Simulation summary

## vacancy-ordered double perovskite Cs2SnCl6 (Fm-3m), (110) surface, 14.6 Å film
vdW-DF-cx results
ionization potential (IP): 7.1 eV

## LiY₃S₃TeSe (P-6)
PBEsol results
volume: 35 Å³ per atom